DFT results

formula & space group & case & functional & remark & result \\
\hline
NaSr4B3N6 & Im-3m & neutral Sr vacancy, 28-atom cell, from the pure elements & r2SCAN & - & formation energy 6.89 eV \\
La$_2$Cu$_3$ZnSn$_4$ & P-4m2 & - & r²SCAN-L & - & density of states within about 0.4 eV of the Fermi level 0.302 states/eV per atom \\
CaCo$_4$As$_2$ & - & (100) thin film, approximately 14 Å thick, indexed in the ordered unit cell, with P on the outermost As sites & HSE06 & doubtful: the cells may be in different spin or electronic states, so their differences needn't come from the stated change & work function 4.47 eV \\
double perovskite Sr$_2$CeIrO$_6$ & - & (010) facet, 5.8 Å thick layer & PBEsol & - & mean distance to the nearest neighbour 2.068 Å; distance between the film's outermost nuclei 5.022 Å; shortest distance between two atoms 1.874 Å \\
Zr$_2$Nb$_2$Fe$_4$AsP$_3$ & Pm & - & LDA & - & density of states within about 0.4 eV of the Fermi level 0.690 states/eV per atom \\
K2NiF4-type Ca2SiO4 & I4/mmm & - & DD-RSH-CAM & - & calculated widest gap near the Fermi level 8.169 eV; calculated gap between filled and empty levels 8.169 eV \\
Ti$_3$Ru & Fm-3m & (110) facet, 11.0 Å thick layer & BEEF-vdW & doubtful & work function 4.29 eV \\
MnWN$_2$ & P6$_3$/mmc & - & HSE06 & - & density of states within about 0.4 eV of the Fermi level 0.106 states/eV per atom; spin polarisation near the Fermi level 14.91 %; largest spin moment on one atom 4.104 μB \\
Na$_2$ZrTeO$_6$ & R-3 & (11-20) facet, 5.5 Å thick layer & r2SCAN & - & electron affinity 3.31 eV \\
Mg2InCuAl3Ge2 & Amm2 & - & PET-OMat-S (machine-learned potential) & - & volume 18.5 Å³ per atom \\
BaMnRuP$_2$ & I-4m2 & (100) facet, 5.8 Å thick layer & PBEsol & - & work function 3.78 eV \\
Pd6ZnSi & I4/mmm & (100) surface, 4.0 Å film & HSE06 & doubtful & density of states within about 0.2 eV of the Fermi level 0.284 states/eV per atom \\
Mn$_2$Rh$_2$CoIrSi$_2$ & P-4m2 & - & HSE06 & - & density of states within about 0.4 eV of the Fermi level 0.159 states/eV per atom; spin polarisation near the Fermi level 82.48 %; largest spin moment on one atom 3.976 μB \\
CaIrIn$_2$ & Cmcm & (001) facet, 8.0 Å thick layer & r2SCAN & - & mean distance to the nearest neighbour 2.766 Å; distance between the film's outermost nuclei 7.031 Å; shortest distance between two atoms 2.671 Å \\
Ta$_3$Nb$_3$W$_2$C$_4$ & P3m1 & B substituting for C (next to 3 Nb and 3 W), 1 out of 16 & r2SCAN & - & substitution energy 0.13 eV \\
In$_2$AlN$_3$ & P-3m1 & (11-20) facet, 9.4 Å thick layer & HSE06 & - & ionization potential 4.90 eV \\
TaRu$_5$Si$_4$ & P4/mmm & - & vdW-DF-C09 & - & calculated band gap 0.00 eV \\
BaZnP & C2/m & (100) facet, 11.4 Å thick layer & r2SCAN & - & calculated band gap 0.26 eV \\
trinickel phosphide (Ni$_3$P) & P1 & O substituting for P, 1 out of 8 & r²SCAN+rVV10 & - & density of states within about 0.4 eV of the Fermi level 0.697 states/eV per atom \\
Ta5NbC3 & P3m1 & - & r2SCAN & - & lattice constant a 6.228 Å; lattice constant c 14.85 Å \\
Bi3Sb3S2Te7 & P1 & - & r²SCAN+D3(BJ) & - & formation energy -0.21 eV per atom \\
Pd2Ni3GeSi3 & Amm2 & neutral Si-on-Pd antisite, 36-atom cell & HISS & - & density of states within about 0.4 eV of the Fermi level 0.257 states/eV per atom \\
cadmium sulphide (CdS) & R3m & (11-20) facet, 10.3 Å thick layer & Stillinger-Weber (force field) & - & surface energy 0.92 J/m² \\
Sn4Ge3Si5 & Pm & Mg substituting for Sn (next to 2 Si and 2 Sn), 1 in 8 & mBEEF & doubtful: it includes the strain energy of another functional's geometry & substitution energy 0.55 eV \\
Zr$_3$RhNi$_2$Ga$_3$ & P-62m & - & MACE-MPA-0 (machine-learned potential) & - & elastic constant C44 81.48 GPa; Poisson's ratio (Hill average) 0.339; longitudinal speed of sound in a polycrystal 5.240 km/s; transverse speed of sound in a polycrystal 2.584 km/s; elastic Debye temperature 340.6 K \\
Mn$_2$FeCo$_2$Ni$_7$ & P4mm & Re substituting for Mn (next to 12 Ni), 1 out of 8 & PBEsol & - & density of states within about 0.4 eV of the Fermi level 1.065 states/eV per atom; spin polarisation near the Fermi level 3.46 %; net spin moment of the cell 55.69 μB; largest spin moment on one atom 3.190 μB \\
Mg$_5$ZnGa$_4$ & P4/mmm & (110) facet, 4.7 Å thick layer & HSE06 & - & density of states within about 0.2 eV of the Fermi level 0.273 states/eV per atom \\
MgPt2Ni & I4/mmm & (100) surface, 7.8 Å film & r2SCAN & - & net magnetic moment 0.32 μB per atom \\
ErPdAsP & P4/nmm & - & r2SCAN & - & formation energy -1.01 eV per atom \\
Ca$_2$Zn$_3$ & Immm & Al substituting for Zn (site 1 of 2), Al doping level: 8.33% & PBEsol & - & density of states within about 0.4 eV of the Fermi level 0.529 states/eV per atom \\
CaScS2 & R-3m & neutral Sc vacancy, 28-atom cell, from the pure elements & PET-OMat-S (machine-learned potential) & - & formation energy 1.45 eV \\
Re3Cl8F & C2/m & middle pair & r2SCAN & doubtful: it includes the strain energy of another functional's geometry & interaction energy of the pair (negative for attraction) 0.194 eV \\